DFT results

formula & system & method & remark & nuclear quadrupole coupling constant C_Q of ¹⁷O [MHz] \\
\hline
a-InGaZnO4 (low density, 5.24 g/cc) & O atom (bonded to 3 In and 1 Ga at 1.91 to 2.23 Å), quenched structure 8, no defects & LAK on r²SCAN geometries & such values missed their lab check; a learned potential made the glass & -1.73 \\